Computed values

an isolated pair of neutral Cr and Rh atoms, lowest electronic state found, head-on collision, by centre-of-mass energy; scalar-relativistic MP2 (remark: not checked against measurements; far from CCSD(T), as second order isn't enough); r_min at 3 eV 1.495 angstrom; r_min at 10 eV 1.365 angstrom; r_min at 30 eV 1.216 angstrom
F occupying the oxygen site in amorphous 1:3:2 In-Ga-Zn oxide, charge -1, as a fluoride ion, with two electrons trapped near it, with F bonded to Ga at 1.90 Å, Zn at 2.25 Å, In at 2.39 Å; r2SCAN (remark: a learned potential made the glass; the ion has left its site, so it's more like an interstitial near a neutral vacancy); highest harmonic vibrational frequency of the defect atoms (host fixed) 422 cm^-1; net charge on that F (Bader partitioning) -0.80 e